Computed values

LaZnTl [P6₃/mmc] | DFT-r2SCAN | calculated electronic band gap Eg with SOC included 0.00 eV
Ag₅In₂Ga₂ [C2/m] | DFT-r2SCAN | volume-normalized absorption cross section of a small nanosphere in water (400–700 nm) 10 μm²/μm³ | volume-normalized absorption cross section of a small nanosphere in water (700–1350 nm) 3.1 μm²/μm³
K₂TeClF₅ [P2₁/c] | DFT-r2SCAN | density of states effective mass for electrons 3.7 m0 | electron effective density of states (Nc) at 300 K 1.8e+20 cm^-3 | energy of the next conduction band above the lowest one 0.00 eV | mh* 37 m0 | mdh* 17 m0 | VB effective density of states at 300 K 1.8e+21 cm^-3
Co5Pt4 [I4/mmm] | DFT-r2SCAN | d(log moment)/d(log volume) 0.32 | bulk modulus −V(∂P/∂V) 229 GPa
La₂Ni₃PdSi₄ [P4̄m2] | DFT-r2SCAN | formation energy from the elements -0.81 eV atom⁻¹
In5Ga6Sn [C2/m] | DFT-r2SCAN | electronic density of states N(EF) with SO coupling 0.39 per eV per atom
Ca₂Pt₂Sn [C2/c] | DFT-r2SCAN | 44 component of the elastic stiffness tensor in Voigt notation 28.1 GPa | 55 component of the elastic stiffness tensor in Voigt notation 38.1 GPa | 66 component of the elastic stiffness tensor in Voigt notation 44.0 GPa | 15 component of the elastic stiffness tensor in Voigt notation -12.8 GPa | 25 component of the elastic stiffness tensor in Voigt notation 2.7 GPa | 35 component of the elastic stiffness tensor in Voigt notation -11.9 GPa
Ag2Ga8Al [C2/m] | DFT-r2SCAN | closest Ga–Ga contact distance 2.63 Å | shortest Ag–Ga bond length 2.64 Å | shortest Ag–Al bond length 2.71 Å
BaCoZnP [P4/nmm] | r2SCAN+rVV10 (remark: elastically unstable) | D_calc 5.67 g/cm³
Hf₆CuTe₂ [P6̄2m] | DFT-r2SCAN | resistivity–mean free path product along the worst axis 113 ×10⁻¹⁶ Ω m²
LiBeBr₃ [P2₁/m] | r2SCAN+rVV10 | electron effective mass m* 0.51 m0
YCu2Zn10 [Fmmm] | DFT-r2SCAN | plasma frequency 5.38 eV | vF,rms 7.27 ×10⁵ m/s | bulk resistivity × electron mean free path 13.4 ×10⁻¹⁶ Ω m² | minimum plasma frequency 4.88 eV | max. plasma freq. 6.04 eV | figure of merit ρλ along the optimal transport axis 11.5 ×10⁻¹⁶ Ω m²
Cu4In [I4/m] | DFT-r2SCAN | modulus of the indium nuclear quadrupole coupling e²Qq/h 34.0 MHz | highest nuclear quadrupole resonance frequency of indium 5.67 MHz
Sr3Th2UN6 [C2/m] | DFT-r2SCAN | N(EF) 0.28 per eV per atom
CaAlGe2 [P-3m1] | DFT-r2SCAN | bare Drude plasma energy 1.51 eV | smallest principal value of unscreened ħω_p 1.22 eV | lowest plasmon frequency 14.67 eV | solar absorptance of an opaque sample 57 % | luminous transmittance of a 10 nm thick film 24 % | hyperbolic bandwidth 0.00 eV
TlCdAsBr₆ [P312] | r2SCAN+rVV10 | formation energy from the elements -0.73 eV atom⁻¹